Simulation summary

When a complex of boron substituting for aluminum and interstitial nitrogen in wurtzite AlN (charge +3, Cs symmetry, local vibrational mode: the 4th highest of 5) is calculated with r2SCAN (remark: the structure may be metastable in r2SCAN), the angle of the mode eigenvector to the crystallographic c axis at the defect's boron atom is 59 deg.